{"compound": "A-type La2O3", "system": "(Ge(La) + Ge(La)) complex, charge +1, spin 1/2, about C1 symmetry, nucleus: La with 7 O at 2.34 to 2.76 Å, 3.44 Å from the atom with the most spin, mean of 2 alike", "method": "DD-PBE0 on HSE06 geometries", "remark": "this charge is never the stable one; the isotropic part lacks core polarization", "isotropic HFCC for lanthanum-139 [MHz]": 17.3, "anisotropic HF constant b of ¹³⁹La (defined by A∥ = a + 2b) [MHz]": 1.99}